Calculated properties

Pb2TeSe, sheet; PBE (remark: doubtful: the cell and its end members may not have kept one structure); energy of mixing from PbSe and PbTe as such sheets 18.05 meV/atom
ordered PbTe0.25Se0.75, freestanding sheet; PBEsol (remark: doubtful: the cell and its end members may not have kept one structure); energy of mixing from PbSe and PbTe as such sheets 18.34 meV/atom